First-principles data

Compound  Symmetry  Case  Method  Remark  Result
In3PO4  P63  C on O's site, site 2b at 1/3 2/3 0.19  r²SCAN with HSE06 band edges  further charges may be stable  number of unpaired electrons (q = 0) 2; number of unpaired electrons (q = -1) 1; number of unpaired electrons (q = -2) 0.00
sapphire (alumina)  -  Y at the Al position  r²SCAN with HSE06 band edges  -  number of unpaired electrons (q = +1) 1; number of unpaired electrons (q = 0) 0.00
strontium metaniobate (SrNb2O6)  P21/c, No. 14  Nb interstitial  r²SCAN with HSE06 band edges  further charges may be stable  number of unpaired electrons (q = +5) 0.00; number of unpaired electrons (q = +3) 0.00; number of unpaired electrons (q = +2) 1; number of unpaired electrons (q = +1) 0.00
Ag2Al2SeS3  C2, No. 5  Se vacancy  r²SCAN with HSE06 band edges  -  number of unpaired electrons (q = +2) 0.00; number of unpaired electrons (q = 0) 0.00; number of unpaired electrons (q = -1) 1